Simulation summary

crystal	system	theory	remark	result
gas-phase dissociative electron attachment e⁻ + RuCp(allyl)(CO) → RuCp(CO) + allyl⁻	-	PBE0-D3(BJ)//ωB97X-D3(BJ)	not checked against measurements	thermochemical onset at 0 K 3.13 eV
InGaZnO4 with an amorphous structure	Zn atom (with a share of the trapped electrons; neighbours O at 1.97, 2.02 and 2.07 Å; nearest metal Zn at 2.38 Å; 2.65 Å from the defect) at interstitial H (charge -1; as a hydroxyl; nearest metals Zn at 2.5 Å, Ga at 2.7 Å, Zn at 2.7 Å, In at 2.8 Å and Zn at 2.8 Å)	r2SCAN	such values missed their lab check; a learned potential made the glass; metals trap two of the electrons, and in HSE06 such forms are almost never as stable as charge +1; includes a lasting rearrangement of the glass; the sign means little, as η is near 1	C_Q (e²qQ/h) of ⁶⁷Zn 16.4 MHz; asymmetry parameter of the nuclear quadrupole interaction 0.90
aqueous conversion of [Co(C4H5NO4)(H2O)3] (octahedral, quartet, ligand bound by 1 amine N and 2 carboxyl O) to [Co(C4H5NO4)(H2O)4] (octahedral, quartet, ligand bound by 1 amine N and 1 carboxyl O)	balanced by liquid water; ligand, in any protonation state: iminodiacetate	ωB97M-V/SMD//B3LYP-D4 with no outer waters	not checked against measurements	ΔG° at 25 °C 35.8 kJ/mol
a-InZnO (In:Zn = 2:1)	In atom (bonded to 6 O; 2.75 Å from the defect) at interstitial H (charge +1; as a hydroxyl; nearest metals Zn at 2.3 Å, In at 2.6 Å, In at 2.7 Å, In at 2.8 Å and In at 2.8 Å)	LAK on r2SCAN geometries	such values missed their lab check, which had only other elements; a learned potential made the glass	QCC C_Q for In-115 -208 MHz